First-principles data

| Crystal | Symmetry | Functional | Result |
|---|---|---|---|
| C<sub>10</sub>H<sub>8</sub>Br<sub>2</sub>CuI<sub>2</sub>N<sub>2</sub> | C2/c | r2SCAN+rVV10 | electron occupation of the 2p subshell per carbon atom 2.8; normalized first moment of the occupied C 2p projected density of states about the VBM -5.62 eV; electron occupation of the 5p subshell per iodine atom 4.9; normalized first moment of the occupied I 5p projected density of states about the VBM -2.20 eV; electron occupation of the 4p subshell per bromine atom 5.6; normalized first moment of the occupied Br 4p projected density of states about the VBM -1.56 eV |
| TlUTeO<sub>6</sub> | Imma | r2SCAN meta-GGA | mean Bader charge on thallium atoms 0.86 e; mean Bader charge on uranium atoms 2.89 e; mean Bader charge on tellurium atoms 3.50 e; mean Bader charge on oxygen atoms -1.21 e |
| Ce<sub>3</sub>Ga | Pm-3m | r2SCAN meta-GGA | unscreened Drude plasma energy 2.89 eV; lowest plasmon frequency 11.21 eV; plasmonic FOM (−Re ε/Im ε) at 633 nm 0.29; α<sub>s</sub> (opaque sample) 34 %; T<sub>vis</sub> of a 10 nm film 16 %; mean imaginary part of the interband dielectric function from 800 to 2500 nm 60 |
| NiMnIn2O6 | P21/c | r2SCAN+U | effective density of states in the valence band at 300 K 4.4e+19 cm^-3; spacing between the uppermost valence band and the next one of like spin 0.00 eV; depth of the opposite-spin valence-band top below the VBM 0.64 eV |
| ScFe<sub>4</sub>In | F-43m | r2SCAN meta-GGA | V/N 15 Å³ per atom |
| YPt<sub>3</sub>Al<sub>2</sub> | P6<sub>3</sub>/mmc | r2SCAN meta-GGA | ε<sub>2</sub> at 3 eV excluding the intraband (Drude) term 9.7; ε<sub>2</sub> at 5 eV excluding the intraband (Drude) term 7.6 |
| Mo2FeNi3 | P63/mmc | r2SCAN meta-GGA | Bader volume averaged over Mo sites 14.7 Å3; Bader volume averaged over Fe sites 10.7 Å3; Bader volume averaged over Ni sites 11.3 Å3 |
| Sr<sub>2</sub>MgRh<sub>4</sub>Ge<sub>3</sub> | P-4m2 | r2SCAN meta-GGA | abs(C<sub>Q</sub>) for Mg 2.28 MHz; max. NQR freq. (Mg) 0.685 MHz |
| Tl<sub>2</sub>Cu<sub>3</sub>CrF<sub>12</sub> | C2/m | r2SCAN+U | Cr–F nearest-neighbor distance 1.81 Å; Cu–F nearest-neighbor distance 1.90 Å; Tl–F nearest-neighbor distance 2.80 Å |
| PtIn<sub>3</sub> | Pnma | r2SCAN meta-GGA | electron occupation of the 5d subshell per platinum atom 9.0; occupied Pt 5d band center relative to the Fermi level -3.89 eV; electron occupation of the 5s subshell per indium atom 1.1; occupied In 5s band center relative to the Fermi level -5.72 eV; electron occupation of the 5p subshell per indium atom 1.9; occupied In 5p band center relative to the Fermi level -3.98 eV |
| Ni<sub>2</sub>CoSb | P4/mmm | r2SCAN meta-GGA | magnetization M 0.5 μ_B/atom |
| C6H12Li2O12S2 | P-1 | r2SCAN+rVV10 | mean Bader charge on lithium atoms 0.92 e; mean Bader charge on hydrogen atoms 0.54 e; mean Bader charge on carbon atoms 0.15 e; mean Bader charge on oxygen atoms -1.34 e; mean Bader charge on sulfur atoms 3.39 e |
| Hf<sub>2</sub>IrGe<sub>2</sub> | C2/m | r2SCAN meta-GGA | ε<sub>2</sub> at 3 eV excluding the intraband (Drude) term 17; ε<sub>2</sub> at 5 eV excluding the intraband (Drude) term 11 |
| Sc<sub>2</sub>ZrF<sub>11</sub> | Ibam | r2SCAN meta-GGA | formation energy from the elements -3.8 eV per atom |
| Sr<sub>4</sub>SbAsBr<sub>2</sub> | P2/m | r2SCAN+rVV10 | electron occupation of the 4p subshell per arsenic atom 5.0; normalized first moment of the occupied As 4p projected density of states about the VBM -0.98 eV; electron occupation of the 4p subshell per bromine atom 5.7; normalized first moment of the occupied Br 4p projected density of states about the VBM -4.78 eV |
| Ca2CrTa2O8 | P-1 | r2SCAN+U | formation energy from the elements -3.1 eV per atom |